Computed values

Task: estimate the r2SCAN+rVV10 result for a C atom (in C7H18NSi, which has no bond to the surface; bonded to 3 H and Si; one of 3 alike) of reacted trimethyl(pyrrolidino)silane (turned into C7H18NSi (with H from the slab, with no bond to the surface)) on amorphous SiO₂ with a surface OH density of 4.1 nm⁻² (areal coverage of 0.69 per square nanometer) (remark: one small patch, and a learned potential made the glass; the surface is metastable, as it has a lower form; other products may be lower).
Answer: bond length C-H 1.09 Å, bond length C-Si 1.85 Å and height above the adsorbate-free surface's top heavy atom 3.1 Å